{"formula": "FeBr3", "sg": "R-3", "xc": "r2SCAN+U+rVV10 shifted to the HSE06 gap", "ordinary refractive index at 589 nm": 2.84, "n (E ∥ c, λ = 589 nm)": 2.53}
{"formula": "C9H9ClN2O2", "sg": "P-1, #2", "xc": "r2SCAN+rVV10", "electron effective mass along a direction 8° from the reciprocal axis c* [m_e]": 1.5, "electron effective mass m_e* at 18° to [110] [m_e]": 6.9, "electron effective mass m_e* at 13° to [1−10] [m_e]": 12}
{"formula": "Mg-Ag-Au compound MgAgAu2", "sg": "I4/mmm, #139", "xc": "r²SCAN", "mean Mg Bader volume [Å^3]": 5.7, "mean Ag Bader volume [Å^3]": 17.8, "mean Au Bader volume [Å^3]": 22.9}
{"formula": "Li4TaVO6 (lithium tantalum vanadium oxide)", "sg": "C2, #5", "xc": "HSE06", "calculated minimum direct energy gap [eV]": 2.93, "calculated E_g (with SOC) [eV]": 2.93}
{"formula": "Ag6PdF8 (silver palladium fluoride)", "sg": "P-31m, #162", "xc": "r²SCAN", "magnetization M [μ_B/atom]": 0.00}
{"formula": "HfZn4", "sg": "Imma", "xc": "r²SCAN", "absorptive part of the interband relative permittivity at 3 eV": 12, "absorptive part of the interband relative permittivity at 5 eV": 11}
{"formula": "SrIr2SnSb", "sg": "P4/nmm", "xc": "r²SCAN", "elastic stiffness C11 [GPa]": 157, "elastic stiffness C12 [GPa]": 91.1, "elastic stiffness C13 [GPa]": 102, "elastic stiffness C33 [GPa]": 192, "elastic stiffness C44 [GPa]": 46.8, "elastic stiffness C66 [GPa]": 42.8}
{"formula": "CdGaSbO5", "sg": "C2/c, #15", "xc": "r²SCAN", "average volume per atom [Å³/atom]": 12.5}
{"formula": "Bi2NiTeO8", "sg": "Cmmm, #65", "xc": "r2SCAN+U", "absolute value of the nuclear quadrupole coupling constant of nickel [MHz]": 39.7, "maximum nickel nuclear quadrupole resonance (NQR) frequency [MHz]": 20.1, "Te-site V_zz [×10²¹ V/m²]": -5.44, "tellurium electric field gradient (EFG) asymmetry parameter": 0.79}
{"formula": "Na2LiPuCl6 (sodium lithium plutonium chloride)", "sg": "R3, #146", "xc": "r2SCAN+rVV10", "saturation magnetization [T]": 0.24}
{"formula": "La6Ru2PtCl3 (lanthanum ruthenium platinum chloride)", "sg": "C2/m, #12", "xc": "r2SCAN+rVV10", "ρ × λ (worst axis) [×10⁻¹⁶ Ω m²]": 310}
{"formula": "Ni-Ir-Ga compound Ni3Ir3Ga2", "sg": "Pmmm, #47", "xc": "r²SCAN", "bulk modulus K [GPa]": 241}
{"formula": "Ti-Pt-Zn compound TiPtZn", "sg": "P63/mmc, #194", "xc": "r²SCAN", "mean Ti Bader volume [Å^3]": 10.3, "mean Pt Bader volume [Å^3]": 22.1, "mean Zn Bader volume [Å^3]": 12.0}
{"formula": "KAg2AsSe3S", "sg": "Cm, #8", "xc": "r²SCAN", "band gap E_g neglecting spin-orbit coupling (r2SCAN) [eV]": 0.68}
{"formula": "Tl2Np2TiS6 (thallium neptunium titanium sulfide)", "sg": "C2/m, #12", "xc": "HSE06", "calculated minimum direct energy gap [eV]": 0.81}
{"formula": "Pu3ICl7", "sg": "P3m1, #156", "xc": "HSE06", "calculated band gap E_g [eV]": 0.14}
{"formula": "Sc(TeO3)F", "sg": "Pnna, #52", "xc": "HSE06", "calculated band gap E_g [eV]": 4.59}
{"formula": "Mg2SeS", "sg": "R-3m", "xc": "r²SCAN", "modulus of elasticity in shear [GPa]": 51.2, "Young's modulus [GPa]": 124, "transverse contraction ratio": 0.21, "ρ_calc [g/cm³]": 3.48, "hydrostatic bulk modulus [GPa]": 72.5, "universal elastic anisotropy (A_U)": 0.02}
{"formula": "MnFe2Te3 (manganese iron telluride)", "sg": "P21/m, #11", "xc": "r2SCAN+rVV10", "largest magnetic moment from the spin density integrated over an atomic sphere [μ_B]": 3.95}
{"formula": "Sc-Zr-Co compound Sc3ZrCo2", "sg": "Pmc21, #26", "xc": "r²SCAN", "calculated band gap E_g [eV]": 0.00}
{"formula": "Zr3PdPt2ZnGa2", "sg": "Amm2, #38", "xc": "r²SCAN", "3d-projected electron count per Zn site in the occupied bands": 9.9, "centroid of the occupied Zn 3d PDOS (E_F = 0) [eV]": -7.25, "4s-projected electron count per Ga site in the occupied bands": 1.2, "centroid of the occupied Ga 4s PDOS (E_F = 0) [eV]": -6.94, "4p-projected electron count per Ga site in the occupied bands": 2.5, "centroid of the occupied Ga 4p PDOS (E_F = 0) [eV]": -3.01}
{"formula": "TaFe2B2 (tantalum iron boride)", "sg": "I4/mmm, #139", "xc": "r²SCAN", "B-site V_zz [×10²¹ V/m²]": -0.30, "boron electric field gradient (EFG) asymmetry parameter": 0.00, "absolute value of the nuclear quadrupole coupling constant of boron [MHz]": 0.291, "maximum boron nuclear quadrupole resonance (NQR) frequency [MHz]": 0.145}
{"formula": "Ca2RhIr2", "sg": "Immm", "xc": "r²SCAN", "formation energy [eV per atom]": -0.44}
{"formula": "Ca2ScS3 (calcium scandium sulfide)", "sg": "P-3m1, #164", "xc": "r²SCAN", "elastic stiffness C11 [GPa]": 139, "elastic stiffness C12 [GPa]": 35.6, "elastic stiffness C13 [GPa]": 46.2, "elastic stiffness C33 [GPa]": 135, "elastic stiffness C44 [GPa]": 63.4, "elastic stiffness C14 [GPa]": 16.8}
{"formula": "Ba5In4Sb6 (barium indium antimonide)", "sg": "Pmmn, #59", "xc": "HSE06", "calculated band gap E_g [eV]": 0.74}
{"formula": "Mo-Fe-Pt compound MoFe4Pt", "sg": "F-43m, #216", "xc": "r²SCAN", "elastic stiffness C11 [GPa]": 287, "elastic stiffness C12 [GPa]": 147, "elastic stiffness C44 [GPa]": 127}
{"formula": "Fe-Co compound Fe3Co", "sg": "P4/nmm, #129", "xc": "r²SCAN", "Co-site V_zz [×10²¹ V/m²]": -0.37, "cobalt electric field gradient (EFG) asymmetry parameter": 0.00, "absolute value of the nuclear quadrupole coupling constant of cobalt [MHz]": 3.78, "maximum cobalt nuclear quadrupole resonance (NQR) frequency [MHz]": 0.811}
{"formula": "LiTaOsSi", "sg": "F-43m", "xc": "r²SCAN", "electron effective mass m* [m_e]": 0.34}
{"formula": "Ca3Ag4Bi4", "sg": "Immm", "xc": "r2SCAN+rVV10", "absorptive part of the interband relative permittivity at 0.5 eV": 13, "absorptive part of the interband relative permittivity at 0.75 eV": 7.9, "absorptive part of the interband relative permittivity at 1 eV": 9.0, "absorptive part of the interband relative permittivity at 1.25 eV": 12, "absorptive part of the interband relative permittivity at 1.5 eV": 13, "absorptive part of the interband relative permittivity at 2 eV": 18}
{"formula": "Ag5PdTe6 (silver palladium telluride)", "sg": "C2/m, #12", "xc": "r2SCAN+rVV10", "shortest Pd–Te bond length [Å]": 2.70, "shortest Ag–Te bond length [Å]": 2.81}
{"formula": "Ta-Ga-Al compound TaGaAl", "sg": "Cmcm, #63", "xc": "r²SCAN", "Fermi-level DOS projected onto Ta 5d orbitals (per eV per Ta atom)": 0.57, "Fermi-level DOS projected onto Ga 4s orbitals (per eV per Ga atom)": 0.014, "Fermi-level DOS projected onto Ga 4p orbitals (per eV per Ga atom)": 0.082, "Fermi-level DOS projected onto Al 3p orbitals (per eV per Al atom)": 0.12}
{"formula": "Li4Dy3ScS8 (lithium dysprosium scandium sulfide)", "sg": "R-3m, #166", "xc": "r²SCAN", "average volume per atom [Å³/atom]": 19.8}